First-principles data

ZrSe3 (P21/m, No. 11), nickel substitutional on selenium (site 2 of 3), 1 in 24
functional: r2SCAN+rVV10
remark: doubtful: a label or description may not fit the structure that was computed
substitution energy: 1.15 eV

SrPtZn (P-6m2, No. 187), mercury substitutional on zinc, 1 in 8
functional: PBEsol
substitution energy: 0.22 eV

BaLaTe2 (P4/mmm), S substituting for Te (next to 4 Ba and 2 La), 1 in 16
functional: r2SCAN+SOC
density of states within about 0.4 eV of the Fermi level: 0.544 states/eV per atom

Pd2Au2Cu (C2/m, No. 12), cadmium substitutional on palladium (next to 7 Au, 3 Cu and 2 Pd), 25% Cd
functional: HSE06
density of states within about 0.4 eV of the Fermi level: 0.262 states/eV per atom

Co5CuGa4 (P4/mmm, No. 123), (101) surface, 11.1 Å film
functional: BEEF-vdW
net magnetic moment: 0.23 μB per atom

LaAu3Ge (Cm)
functional: PBEsol
density of states within about 0.2 eV of the Fermi level: 0.436 states/eV per atom

Sc3NO3 (P21/m, No. 11), hydrogen substitutional on oxygen (site 3 of 3), 1 in 12
functional: PBEsol
substitution energy: 5.12 eV

Sc3P (Pnma, No. 62)
functional: r2SCAN
formation energy: -0.92 eV per atom

Sc3AgAl3Ge2 (P-62m, No. 189)
functional: PET-OMat-S (machine-learned potential)
volume: 18.3 Å³ per atom

SnSSe (C2/c, No. 15), isolated sheet, 3 layers
functional: r2SCAN+rVV10
calculated smallest direct gap: 1.521 eV

Ti2Ni12AlGa (I4/mmm)
functional: r2SCAN
density: 8.330 g/cm³
mean distance to the nearest neighbour: 2.494 Å
lattice constant a: 5.047 Å
lattice constant c: 14.04 Å
mean distance from Ga to its 12 nearest neighbours: 2.501 Å
mean distance from Al to its 12 nearest neighbours: 2.500 Å

Ru4Ni3PtAl8 (I4/mmm, No. 139)
functional: SevenNet-l3i5 (machine-learned potential)
transverse speed of sound in a polycrystal: 2.663 km/s
elastic Debye temperature: 378.5 K

PdAuAl4 (P4/mmm, No. 123), (101) surface, 3.4 Å film
functional: optB88-vdW
remark: doubtful
density of states within about 0.2 eV of the Fermi level: 0.398 states/eV per atom

HfCoGe2 (P4/nmm), (101) surface, 10.4 Å film
functional: GAM
remark: doubtful: it includes the strain energy of another functional's geometry
surface energy: 1.68 J/m²

In6NPAs4 (Pm, No. 6), neutral indium monovacancy (site 1 of 6), 24-atom cell
functional: HSE06
remark: doubtful: the moment doesn't fit the electron count, so bands are partly filled on this k-mesh
calculated gap between filled and empty levels: 0.000 eV
net spin moment of the cell: 0.752 μB
largest spin moment on one atom: 0.276 μB

SrIn2N2 (P63/mmc, No. 194), (11-20) surface, 3.5 Å film
functional: r2SCAN
electron affinity: 2.14 eV